DFT results

According to DFT (PBE), Cu substituting for Cd in Zn3CdSe4 in P-43m (1 in 4) has a substitutional energy of 1.29 eV.
According to DFT-LDA, Cl substituting for S (next to 3 Zr) in ZrMoS4 in P-6m2 (1 in 16) (remark: doubtful: it includes the strain energy of another functional's geometry) has a substitutional energy of -1.01 eV.
At the r2SCAN meta-GGA level, P substituting for C in Nb3AlCN3 in Pmm2 (1 in 4) shows a substitutional energy of 1.55 eV.
At the DFT (PBEsol) level, a C substitutional on N (C_N) (next to 1 Al and 3 Sc) in ScAlN2 in P3m1 (1 out of 18) shows a substitutional energy of 5.10 eV.
At the DFT-LDA level, a Ga substitutional on Zn (Ga_Zn) (site 2 of 4) in Mg3Zn5O8 in Cm (1 out of 10) (remark: doubtful: it includes the strain energy of another functional's geometry) shows a substitutional energy of 0.18 eV.
At the DFT-LDA level, a N substitutional on C (N_C) (site 5 of 5) in Al4HfZrC5 in Cm (1 out of 15) (remark: doubtful: it includes the strain energy of another functional's geometry) shows a substitutional energy of -2.58 eV.
At the MACE-MPA-0 (machine-learned potential) level, a Nb substitutional on Zr (Nb_Zr) in ZrSeF2 in P4/mmm (1 out of 8) shows a substitutional energy of 3.13 eV.
According to r2SCAN meta-GGA, a Te substitutional on P (Te_P) in cementite-type Pd3P (1 out of 8) has a substitutional energy of 1.68 eV.
At the PET-OMAD-S (machine-learned potential) level, a Bi substitutional on Sn (Bi_Sn) in SnSi3 in C2/m (1 out of 8) shows a substitutional energy of 0.74 eV.
According to optB86b-vdW, V substituting for Nb in HfNbS4 in P-3m1 (1 in 4) (remark: doubtful: it includes the strain energy of another functional's geometry) has a substitutional energy of 0.72 eV.
According to PET-OMAD-S (machine-learned potential), an In substitutional on Ga (In_Ga) (next to 6 Ga, 2 Hf and 4 Ti) in HfTiGa4 in I-4m2 (1 out of 16) has a substitutional energy of 0.70 eV.
According to DFT (PBE), a Ni substitutional on Rh (Ni_Rh) in RhAl3 in P4/mmm (1 out of 8) has a substitutional energy of 0.70 eV.
At the DFT (PBEsol) level, a substitutional Ir atom (Ir_Pd) in fcc palladium (1 out of 27) shows a substitutional energy of 0.49 eV.
At the PET-OMat-S (machine-learned potential) level, a Zn substitutional on Mn (Zn_Mn) in manganese telluride (MnTe) in P-3m1 (doped at 1 in 18, biaxially strained by -3% in the (0001) plane) shows a substitutional energy of 0.01 eV.
At the DFT (PBE) level, P substituting for C in 3C-SiC in F-43m (1 in 27) (remark: doubtful: it includes the strain energy of another functional's geometry) shows a substitutional energy of 2.13 eV.
According to PET-MAD-S 1.6 (machine-learned potential), Zn substituting for Al (next to 4 N) in Ga4Al2N5P in P3m1 (1 in 8) has a substitutional energy of 2.89 eV.
According to r2SCAN meta-GGA, a Mo substitutional on W (Mo_W) in tungsten trioxide (WO3) in Cmcm (1 out of 8) (remark: doubtful: it includes the strain energy of another functional's geometry) has a substitutional energy of 0.74 eV.
At the MACE-MPA-0+D3(BJ) (machine-learned potential) level, a Pb substitutional on Bi (Pb_Bi) (site 1 of 2) in ScBi2GaO6 in R3 (1 out of 8) shows a substitutional energy of 0.75 eV.
According to DFT (PBE), Zr substituting for La in LaNbO4 in I41/a (1 in 4) has a substitutional energy of 2.52 eV.
According to DFT (PBE), O substituting for N in GaAlNP in P3m1 (1 in 9) (remark: doubtful) has a substitutional energy of -1.27 eV.
At the DFT (PBE) level, a Hg substitutional on Li (Hg_Li) in NaLiNb2O6 in R3 (1 out of 4) (remark: doubtful) shows a substitutional energy of 4.93 eV.
According to r2SCAN meta-GGA, an Al substitutional on Zn (Al_Zn) in B2 LaZn (1 out of 16) (remark: doubtful: it includes the strain energy of another functional's geometry) has a substitutional energy of -0.09 eV.
At the MACE-MPA-0 (machine-learned potential) level, an Au substitutional on Li (Au_Li) in LiMg2Pt in R-3m (doped at 1 in 8, biaxially strained by +2% in the (111) plane) shows a substitutional energy of -0.38 eV.
At the PET-OMat-S (machine-learned potential) level, a Mo substitutional on Nb (Mo_Nb) in sulvanite copper niobium selenide in P-43m (1 out of 4) shows a substitutional energy of 1.43 eV.
According to LAK, Sb substituting for Ge (site 2 of 5) in Sn2Si3Ge5 in Cm (1 in 15) (remark: doubtful: it includes the strain energy of another functional's geometry) has a substitutional energy of 0.65 eV.
According to DFT-LDA, a Nb substitutional on Mo (Nb_Mo) (next to 6 S) in Mo2S3Te in P3m1 (1 out of 8) (remark: doubtful: it includes the strain energy of another functional's geometry) has a substitutional energy of -0.96 eV.
According to rev-vdW-DF2, a Sr substitutional on Ba (Sr_Ba) in cotunnite-type barium hydride (1 out of 8) has a substitutional energy of -0.03 eV.
At the revTPSS level, a Sb substitutional on Ta (Sb_Ta) in TaNbVN3 in P3m1 (1 out of 4) (remark: doubtful: it includes the strain energy of another functional's geometry) shows a substitutional energy of 5.45 eV.
At the DFT-LDA level, a Ga substitutional on Ge (Ga_Ge) in GeSi2O6 in C2 (1 out of 4) shows a substitutional energy of 2.23 eV.
According to LAK, a Cl substitutional on O (Cl_O) in NaTlO2 in R-3m (1 out of 14) (remark: doubtful: it includes the strain energy of another functional's geometry) has a substitutional energy of 1.02 eV.
According to DFT (PBEsol), S substituting for N in rock-salt HfN in Fm-3m (1 in 16) has a substitutional energy of 2.99 eV.
According to r2SCAN meta-GGA, an As substitutional on Ge (As_Ge) (site 1 of 2) in Ti2GeSi3 in P2 (1 out of 6) has a substitutional energy of -0.38 eV.